Simulation summary

ScMnP (Cmcm) by r²SCAN → bulk modulus 92 GPa